Calculations on the reaction Zr(N(CH3)2)3Cp(g) + 9/2 SiH2Cl2(g) → ZrSi2(s) + 3 CH3NCH2(g) + 5/2 SiCl2(g) + 5/2 C2H4(g) + 3/2 H2(g) + 4 HCl(g) with RPBE//rev-vdW-DF2 (remark: this method missed its lab check, putting depositions too far uphill) yield a reaction energy without zero-point or thermal corrections of 8.91 eV, a Gibbs free energy change at 200 °C for gaseous reactants and products each at 1 bar of 2.91 eV, a Gibbs free energy change at 300 °C for gaseous reactants and products each at 1 bar of 1.75 eV and a Gibbs free energy change at 400 °C for gaseous reactants and products each at 1 bar of 0.60 eV.
With HSE06-D3(BJ)//r2SCAN+rVV10 with a ωB97M-V cluster correction, we obtain for the reaction O-WF5* + HCOOH → O-WF4(O2CH)* + HF (co-reactant's ligand exchange; following O-H* + WF6 → O-WF5* + HF; the grafted W is bonded to one O of the surface) on α-cristobalite SiO2(101) with 4.9 single silanols per nm² (1.63 nm² cell) (remark: r2SCAN+rVV10 missed its lab check on barriers; a higher saddle may lie on the way) a barrier height ΔE‡ referenced to the adsorbed reactant state of 1.15 eV, a saddle-point energy relative to the reactant asymptote of 0.32 eV, a reverse barrier from the adsorbed products of 0.46 eV and an overall kinetic barrier (largest E_later − E_earlier over all pairs of states, counting desorption) of 1.21 eV.